Computed values

OFR2 gives Cu2InAlTe4 (I-4) a calculated energy gap of 0.70 eV.